| Compound | Space group | Functional | Remark | Total magnetic moment per atom [μB/atom] |
|---|---|---|---|---|
| GdMg8Ag | P21/m, monoclinic | DFT (r2SCAN) | the magnetic order is undecided | 0.0 |
| RbPdCrF6 | F-43m, cubic | DFT (PBE) | - | 0.5 |